First-principles data

monoclinic ZrTiTa10 (space group No. 12) by PBEsol → average bond length from Ti to its 8 closest atoms 2.871 angstrom, average bond length from Zr to its 8 closest atoms 2.881 angstrom
monoclinic Ta4ZrTi3Si4 (space group No. 12) by r²SCAN → average bond length from Ti to its 8 closest atoms 2.624 angstrom, average bond length from Zr to its 8 closest atoms 2.655 angstrom